Ti2Sb2TeSe in Imm2 (at 1.5 GPa) was studied in HSE06, where its density of states within about 0.2 eV of the Fermi level equals 0.132 states/eV per atom.
Hg3GeS2Se2 in Cmmm was studied in r²SCAN, where its density of states within about 0.2 eV of the Fermi level equals 0.232 states/eV per atom.
Within r2SCAN+rVV10+SOC, YScCTe in P63mc is found to have a density of states within about 0.2 eV of the Fermi level of 0.172 states/eV per atom.
Within HSE06, the Mo-Ru-Ag-Al compound Mo3Ru3AgAl in Pmm2, no. 25 is found to have a density of states within about 0.2 eV of the Fermi level of 0.648 states/eV per atom.